DFT results

Crystal; Symmetry; Case; Method; Remark; ⁶⁹Ga quadrupole coupling constant [MHz]; Voronoi spin population of the atom [electrons]
β-gallium oxide; C2/m; N–Li complex (N_O–Li_Ga), charge +1, spin 1, on the Ga site with 4 O at a mean 1.84 Å and the O site with 3 Ga at a mean 1.91 Å, about C1 symmetry, nucleus: Ga with 4 O at 1.80 to 1.99 Å, 2.74 Å from the atom with the most spin; DD-PBE0 on HSE06 geometries; -; 60.2; 0.025
wurtzite GaN; P63mc; N on Ga's site, charge -2, spin 1, about C1 symmetry, nucleus: Ga with 4 N at 1.91 to 1.93 Å, 1.91 Å from the atom with the most spin; DD-PBE0 on HSE06 geometries; "the state is in doubt; the ground state is unsure"; 26.4; 0.056